Q: What does PBEsol on HSE06 geometries give for Au on Mg's site in MgO (Fm-3m) (charge +2, spin 1/2, about D4h symmetry, nucleus: Mg with 6 O at 2.04 to 2.11 Å, 4.29 Å from the atom with the most spin, mean of 2 alike)?
A: The ²⁵Mg nuclear quadrupole coupling constant is -0.77 MHz and the Voronoi atomic spin population ρ is 0.012 electrons.

Task: estimate the r2SCAN on HSE06 geometries result for a magnesium-on-hafnium substitution adjacent to an oxygen monovacancy in HfZrO<sub>4</sub> (Pc, No. 7) (polar orthorhombic phase, Hf and Zr in alternate (001) planes, charge -1, spin 1/2, on the O site with 2 Hf and 1 Zr at a mean 2.11 Å, about C1 symmetry, nucleus: Mg with 5 O at 2.09 to 2.19 Å, part of the defect, 3.97 Å from the atom with the most spin).
Answer: ²⁵Mg nuclear quadrupole coupling constant -7.50 MHz and Voronoi atomic spin population ρ 0.106 electrons

Q: What does DD-PBE0 on HSE06 geometries give for Mg on Zr's site next to Ti on Zr's site in monoclinic ZrO2 (P21/c) (charge -1, spin 1/2, about C1 symmetry, nucleus: Mg with 6 O at 2.10 to 2.27 Å, part of the defect, 2.17 Å from the atom with the most spin) (remark: this charge is never the stable one)?
A: The ²⁵Mg nuclear quadrupole coupling constant is -6.09 MHz and the Voronoi atomic spin population ρ is -0.003 electrons.

Task: estimate the r2SCAN on HSE06 geometries result for a substitutional magnesium atom adjacent to an interstitial hydrogen atom in cubic diamond (C) (charge 0, spin 1/2, about Cs symmetry, nucleus: Mg with 1 H at 1.56 Å and 10 C at 1.80 to 2.49 Å, part of the defect, 1.8 Å from the atom with the most spin) (remark: the sign means little, as η is near 1).
Answer: ²⁵Mg nuclear quadrupole coupling constant -28.5 MHz

Q: What does DD-PBE0 on HSE06 geometries give for a magnesium-on-boron substitution in h-BN (at the measured lattice, charge 0, spin 1/2, about C1 symmetry, nucleus: Mg with 4 N at 1.90 to 2.17 Å, part of the defect, 1.99 Å from the atom with the most spin)?
A: The ²⁵Mg nuclear quadrupole coupling constant is 11.3 MHz and the Voronoi atomic spin population ρ is 0.002 electrons.

Q: What does DD-PBE0 on HSE06 geometries give for a magnesium-on-silicon substitution adjacent to an interstitial oxygen atom in 4H-SiC (4H polytype, charge -1, spin 1/2, on the quasi-cubic site of Si, about Cs symmetry, nucleus: Mg with 1 O at 1.94 Å and 4 C at 2.05 to 2.34 Å, part of the defect, 2.34 Å from the atom with the most spin)?
A: The ²⁵Mg nuclear quadrupole coupling constant is 18.7 MHz and the Voronoi atomic spin population ρ is 0.020 electrons.

Q: What does PBEsol on HSE06 geometries give for a magnesium-on-aluminum substitution adjacent to an interstitial hydrogen atom in wurtzite AlN (P6<sub>3</sub>mc, No. 186) (charge +1, spin 1/2, about Cs symmetry, nucleus: Mg with 4 N at 1.98 to 2.23 Å, part of the defect, 2.23 Å from the atom with the most spin) (remark: the sign means little, as η is near 1)?
A: The ²⁵Mg nuclear quadrupole coupling constant is -14.0 MHz.

Q: What does PBEsol on HSE06 geometries give for a gallium-on-aluminum substitution adjacent to a magnesium-on-aluminum substitution in alpha-Al<sub>2</sub>O<sub>3</sub> (charge 0, spin 1/2, about C1 symmetry, nucleus: Mg with 6 O at 1.94 to 2.07 Å, part of the defect, 2.02 Å from the atom with the most spin)?
A: The ²⁵Mg nuclear quadrupole coupling constant is 3.14 MHz and the Voronoi atomic spin population ρ is -0.001 electrons.

Q: What does DD-PBE0 on HSE06 geometries give for Mg on Hf's site next to Si on Hf's site in monoclinic HfO2 (P21/c) (charge -1, spin 1/2, about C1 symmetry, nucleus: Mg with 6 O at 2.06 to 2.30 Å, part of the defect, 3.1 Å from the atom with the most spin) (remark: this charge is never the stable one)?
A: The ²⁵Mg nuclear quadrupole coupling constant is 8.81 MHz and the Voronoi atomic spin population ρ is 0.001 electrons.

Task: estimate the DD-PBE0 on HSE06 geometries result for a cadmium-on-gallium substitution adjacent to a magnesium-on-gallium substitution in wurtzite GaN (P6<sub>3</sub>mc, No. 186) (charge -1, spin 1/2, about Cs symmetry, nucleus: Mg with 4 N at 2.02 to 2.05 Å, part of the defect, 2.05 Å from the atom with the most spin).
Answer: ²⁵Mg nuclear quadrupole coupling constant 7.08 MHz and Voronoi atomic spin population ρ 0.003 electrons

Q: What does hybrid DFT (HSE06) give for a germanium-on-gallium substitution adjacent to a magnesium-on-gallium substitution in β-Ga<sub>2</sub>O<sub>3</sub> (charge +1, spin 1/2, on the Ga site with 4 O at a mean 1.84 Å and the Ga site with 6 O at a mean 2.00 Å, about C1 symmetry, nucleus: Mg with 6 O at 1.99 to 2.11 Å, part of the defect, 2.1 Å from the atom with the most spin)?
A: The ²⁵Mg nuclear quadrupole coupling constant is -4.65 MHz, the quadrupole asymmetry parameter is 0.61, the Voronoi atomic spin population ρ is -0.003 electrons, the s-projected spin magnetization within the atom's PAW sphere is -0.001 electrons and the net p-electron spin within the atom's projector augmented-wave sphere is -0.001 electrons.